Simulation summary

tetragonal (P42/nmc) ZrO2 with Al on 6.25% of the cation sites and F on 3.12% of the anion sites, stress-free, one quasi-random Zr30Al2O62F2 cell / r2SCAN+rVV10 (remark: not checked against measurements) / Hill bulk modulus 192 GPa / Hill shear modulus 66 GPa